With HSE, we obtain for Na2LaBiTe4 (P2/m, monoclinic) (remark: doubtful) an electron effective mass of 0.24 m_e. Calculations on NaAlSe2S (Cm, monoclinic) with r²SCAN yield an electron effective mass of 0.10 m_e. With PBEsol+D3(BJ), we obtain for NaLi2SbBr6 (R-3, rhombohedral) an electron effective mass of 0.72 m_e. With optB88-vdW, we obtain for Sr2SbBr (I41/amd, tetragonal) an electron effective mass of 0.17 m_e. With optPBE-vdW, we obtain for Ga4Al2As5P (Cm, monoclinic) an electron effective mass of 0.06 m_e. Calculations on ZrPt3S4Se4 (P3m1, trigonal) with HSE06+D3(BJ) yield an electron effective mass of 0.42 m_e. With HSE, we obtain for Sr2PtSe (P4/mmm, tetragonal) an electron effective mass of 0.20 m_e. Calculations on K2BaMoWO8 (R3m, rhombohedral) with r²SCAN (remark: doubtful) yield an electron effective mass of 5.13 m_e. With HSE06+D3(BJ), we obtain for HfSn2S3Se3 (P3m1, trigonal) an electron effective mass of 0.45 m_e. With rVV10, we obtain for SnGe3SeTe3 (Pm) an electron effective mass of 0.22 m_e. With GGA-PBEsol, we obtain for Sr4CdHgAs4 (Cm, monoclinic) (remark: doubtful: the gap is so narrow that the bands may be inverted) an electron effective mass of 0.07 m_e. Calculations on KAgPtF6 (P312, trigonal) with r2SCAN-L (remark: doubtful) yield an electron effective mass of 4.94 m_e. With HISS, we obtain for Pb2MgSSe2 (Imm2, orthorhombic) an electron effective mass of 0.23 m_e. With r2SCAN+D3(BJ)+SOC, we obtain for NaAgZnSnS4 (I-4, tetragonal) an electron effective mass of 0.23 m_e. Calculations on CaPbSO6 (P312, trigonal) with r²SCAN yield an electron effective mass of 0.45 m_e. Calculations on MgGeN2 (magnesium germanium nitride) (I-42d, tetragonal) with MS1 yield an electron effective mass of 0.24 m_e.